a free-standing (101) film of 6 cation layers cut from polar orthorhombic (Pca21) ZrO2, polar axis c, with 3 H2O taken up on each face and 1 × (H⁺ taken off on the positive face and H⁺ added on the negative face) per 37 Å² cell
functional: r2SCAN+rVV10
remark: not checked against measurements; sensitive to the arrangement of H
vacuum level at the polarization's positive face minus that at its negative face: 1.24 eV
change in ionisation energy from the bare film (from the bulk band edge, mean of both faces): -0.48 eV